First-principles data

[sX-LDA] RbLaSe2 (space group R-3m), on the lattice of RbLaS2: calculated direct band gap = 2.604 eV, hole conductivity effective mass (directional harmonic mean) = 0.525 m₀
[evGW@r²SCAN] AgC6F5 (space group Cmcm), +2.25% shear strain between [001] and [100]: calculated electronic band gap = 5.86 eV